Simulation summary

amorphous SiO<sub>2</sub> with 4.1 OH/nm², reaction PhCOOH → C7H5O2* + H* (by O-H scission, opening one of the surface's Si-O bonds; PhCOOH = benzoic acid), A = 1.45 nm², P = 10 Pa | transition-state theory on r2SCAN+rVV10 (remark: this method missed its lab check on sticking probabilities; one patch of a glass that a learned potential made; the product can fall back, so it assumes a further step that takes 1 s; the slab has a lower form; with estimated vibrations) | log10 of the net rate per site in s⁻¹ at 150 °C, for this reaction in the absence of competing ones: -9.1 | log10 of the net rate per site in s⁻¹ at 250 °C, for this reaction in the absence of competing ones: -8.9 | log10 of the net rate per site in s⁻¹ at 350 °C, for this reaction in the absence of competing ones: -9.6 | log10 of the net rate per site in s⁻¹ at 450 °C, for this reaction in the absence of competing ones: -10.2